Computed values

bcc Nb, substitutional iridium dopant; DFT-PBEsol (remark: this method missed its lab check); one third of the trace of the isotropic elastic dipole tensor, Tr(P)/3 (positive if the defect expands the lattice): -5.9 eV
zinc-blende GaAs (space group F-43m), Pd on Ga's site, in its lowest form at each charge; hybrid DFT (HSE06) (remark: the spin is unsure); principal value of the isotropic elastic dipole tensor, P, for q = 0 (positive = expansive): 0.0 eV
rock-salt TaC (space group Fm-3m), zinc replacing tantalum; DFT (r2SCAN) (remark: not checked against measurements); one third of the trace of the isotropic elastic dipole tensor, Tr(P)/3 (positive if the defect expands the lattice): -0.7 eV
CaF2 (space group Fm-3m), interstitial Zn, in the lowest form on its migration path; hybrid DFT (HSE06) (remark: not checked against measurements); principal value of the isotropic elastic dipole tensor, P, for q = 0 (positive = expansive): 12.4 eV
diamond-cubic Ge (space group Fd-3m), S on Ge's site, in its lowest form at each charge; DFT (r2SCAN); triply degenerate eigenvalue of the elastic dipole tensor (q = +1, E_F = E_v, > 0 for dilatation of the crystal): 2.8 eV
zinc-blende InP (space group F-43m), calcium interstitial defect, in the lowest form on its migration path; DFT (r2SCAN) (remark: a rival form or path lies close; this method missed its lab check); triply degenerate eigenvalue of the elastic dipole tensor (q = +2, E_F = E_v, > 0 for dilatation of the crystal): 12.8 eV
zinc-blende GaP (space group F-43m), Re on Ga's site, in its lowest form at each charge; DD-r2SCAN (remark: not checked against measurements); principal value of the isotropic elastic dipole tensor, P, for q = 0 (positive = expansive): -0.8 eV
ferrite (Fe), substitutional magnesium dopant; RPBE (remark: this method missed its lab check); one third of the trace of the isotropic elastic dipole tensor, Tr(P)/3 (positive if the defect expands the lattice): 7.5 eV
B1 ZrN, zinc replacing zirconium; DFT-PBEsol (remark: not checked against measurements); one third of the trace of the isotropic elastic dipole tensor, Tr(P)/3 (positive if the defect expands the lattice): -3.9 eV